{"formula": "4H-SiC", "sg": "P63mc", "case": "interstitial H next to interstitial O, net spin 1 μB at charge 0 and 0 μB at charge -1, in a metastable form at charge 0", "xc": "HSE06 + one-dimensional multiphonon theory", "remark": "one charge is never the lowest (negative U); from an extrapolated curve; other routes probably dominate; such values missed their lab check badly, and real capture can be far faster", "σp (direct multiphonon, 300 K, q = -1) [cm²]": 9.2e-15, "σp (direct multiphonon, 150 K, q = -1) [cm²]": 1.8e-14, "σp (direct multiphonon, 450 K, q = -1) [cm²]": 6.3e-15, "hole capture coefficient Cp at 300 K by direct multiphonon capture, initial charge state -1 [cm³/s]": 8.4e-08, "activation energy of the hole capture cross section near 300 K for charge state -1 [eV]": -0.02}